rhombohedral Ga3AlO6 (R3, No. 146) was studied in DFT (r2SCAN), where its formation enthalpy equals -2.37 eV per atom. hexagonal Th3IrAl5 (P-62m, No. 189) was studied in DFT (r2SCAN), where its formation enthalpy equals -0.63 eV per atom.